## CaCu<sub>2</sub>Si<sub>2</sub> (No. 139)
DFT-r2SCAN results
color coordinate L*: 66
a* value: 4
CIELAB b* (+ yellow, − blue): -4
chroma in the CIE L*a*b* colour space: 6

## C<sub>12</sub>H<sub>12</sub>CuN<sub>12</sub> (No. 15)
r²SCAN+rVV10 results
convex hull distance ΔE<sub>hull</sub>: 306 meV/atom
atomisation energy per atom: 4.81 eV per atom
D<sub>calc</sub>: 1.82 g/cc

## neodymium triformate (Nd(HCO<sub>2</sub>)<sub>3</sub>) (No. 160)
DFT-r2SCAN results
C11: 136 GPa
C12: 70.2 GPa
C13: 53.5 GPa
C33: 129 GPa
C44: 32.6 GPa
C14: -9.5 GPa

## CuGa<sub>2</sub>Se<sub>3</sub>Cl (No. 8)
r²SCAN+rVV10 shifted to the HSE06 gap results
refractive index n (λ → ∞): 2.48
optical dielectric constant: 6.13
index of refraction at 589 nm: 2.73
long-wavelength birefringence: 0.082
birefringence value (Δn) at λ = 589 nm: 0.193
photon energy hν at the 1 per micron onset of direct absorption: 2.00 eV

## Ca<sub>2</sub>NiRhGe<sub>4</sub> (No. 38)
DFT-r2SCAN results
average volume per atom: 18.5 Å³/atom

## Y<sub>4</sub>RuSe<sub>2</sub> (No. 63)
r²SCAN+rVV10 results
number of 4d electrons per yttrium atom in filled states: 2.0
centroid of the occupied Y 4d PDOS (E<sub>F</sub> = 0): -2.28 eV
number of 4d electrons per ruthenium atom in filled states: 7.5
centroid of the occupied Ru 4d PDOS (E<sub>F</sub> = 0): -1.69 eV
number of 4p electrons per selenium atom in filled states: 4.6
centroid of the occupied Se 4p PDOS (E<sub>F</sub> = 0): -4.67 eV

## Zr<sub>4</sub>Fe<sub>3</sub>Rh (No. 47)
DFT-r2SCAN results
plasma frequency: 4.71 eV
rms Fermi velocity ⟨v_F²⟩^(1/2): 4.29 ×10⁵ m/s
product of resistivity and mean free path: 11.1 ×10⁻¹⁶ Ω m²
ħω_p,min: 4.32 eV
largest principal value of ω<sub>p</sub>: 4.96 eV
ρ × λ (best axis): 9.53 ×10⁻¹⁶ Ω m²

## RhAu2Zn8 (C2/m)
DFT-r2SCAN results
ħω_p (intraband, unscreened): 6.84 eV
lowest bare plasma energy over all polarisations: 6.01 eV
lowest plasmon energy: 12.71 eV
plasmonic figure of merit −ε′/ε″ at 633 nm: 1.0
percentage of solar radiation absorbed by an opaque slab: 25 %
visible light transmittance of a 10 nm film: 30 %

## Rh6IrCu (P4/mmm)
DFT-r2SCAN results
bulk modulus B: 273 GPa

## Pt9AgIn2 (P4/mmm)
DFT-r2SCAN results
orbital-resolved DOS at E<sub>F</sub> for Pt 5d (eV⁻¹ per Pt atom): 1.07
orbital-resolved DOS at E<sub>F</sub> for Ag 4d (eV⁻¹ per Ag atom): 0.26
orbital-resolved DOS at E<sub>F</sub> for In 5s (eV⁻¹ per In atom): 0.21
orbital-resolved DOS at E<sub>F</sub> for In 5p (eV⁻¹ per In atom): 0.15

## BaCaPtSi<sub>3</sub> (No. 69)
DFT-r2SCAN results
first-neighbor distance r(Si–Si): 2.33 Å
NN Pt–Si separation: 2.39 Å
NN Ca–Pt separation: 3.28 Å
NN Ba–Si separation: 3.37 Å

## PdPt<sub>4</sub>Ag<sub>4</sub> (No. 139)
DFT-r2SCAN results
number of 4d electrons per palladium atom in filled states: 9.4
centroid of the occupied Pd 4d PDOS (E<sub>F</sub> = 0): -2.06 eV
number of 5d electrons per platinum atom in filled states: 9.1
centroid of the occupied Pt 5d PDOS (E<sub>F</sub> = 0): -2.64 eV
number of 4d electrons per silver atom in filled states: 9.8
centroid of the occupied Ag 4d PDOS (E<sub>F</sub> = 0): -4.28 eV